Simulation summary

r2SCAN-D4/SMD//B3LYP-D4 gives Si-N bond breaking by acid hydrolysis (H3O⁺ in water, Si3N4 cluster model Si(NH2)3-NH2) (1 further explicit water, etchant at 1 mol/L, associative path) (remark: this method missed its lab check; with so few waters the separated reactants lie too high, so the etchant seems too reactive) a ΔG of the product complex vs. separated reactants (25 °C) of -167.1 kJ/mol.